Within r2SCAN meta-GGA, TiRuSi [Pnma] is found to have a mean atoms-in-molecules (AIM) basin volume for Ti of 10.1 Å³, a mean atoms-in-molecules (AIM) basin volume for Ru of 19.4 Å³ and a mean atoms-in-molecules (AIM) basin volume for Si of 13.8 Å³.
Within r2SCAN meta-GGA, RbVO2(IO3)2 [P-1] is found to have a mean atoms-in-molecules (AIM) basin volume for Rb of 26.7 Å³, a mean atoms-in-molecules (AIM) basin volume for V of 7.1 Å³, a mean atoms-in-molecules (AIM) basin volume for I of 16.6 Å³ and a mean atoms-in-molecules (AIM) basin volume for O of 16.0 Å³.
Within r2SCAN meta-GGA, Ti3FeIr2GaAl2 [Amm2] is found to have an absolute local spin moment on Fe including SOC of 2.14 μB and a spin contribution to the total magnetic moment with SOC of 1.81 μB per formula unit.
GaTiSnCl6 [C2] was studied in r²SCAN+U+rVV10, where its magnetization equals 0.047 T.
Ti6TaIn3 [P2_1/m] was studied in r2SCAN meta-GGA, where its Ti 3d PDOS per atom integrated over occupied states equals 2.9, its occupied Ti 3d band center relative to the Fermi level equals -1.27 eV, its Ta 5d PDOS per atom integrated over occupied states equals 4.2, its occupied Ta 5d band center relative to the Fermi level equals -1.40 eV, its In 5s PDOS per atom integrated over occupied states equals 1.2 and its occupied In 5s band center relative to the Fermi level equals -6.15 eV.
Ti2TaAl [Cmcm] was studied in r2SCAN meta-GGA, where its mean atoms-in-molecules (AIM) basin volume for Ti equals 12.1 Å³, its mean atoms-in-molecules (AIM) basin volume for Ta equals 23.6 Å³ and its mean atoms-in-molecules (AIM) basin volume for Al equals 19.0 Å³.
Tb3Ni6Al2 [Im-3m] was studied in r2SCAN meta-GGA, where its average Tb Bader charge equals 1.28 e, its average Ni Bader charge equals -1.01 e and its average Al Bader charge equals 1.14 e.
V4Co5 [I4/mmm] was studied in r2SCAN meta-GGA, where its shear modulus of elasticity equals 78.6 GPa, its modulus of elasticity equals 207 GPa, its Poisson's ratio σ equals 0.32, its mass density equals 7.92 g/cm^3, its hydrostatic bulk modulus equals 183 GPa and its A^U equals 1.8.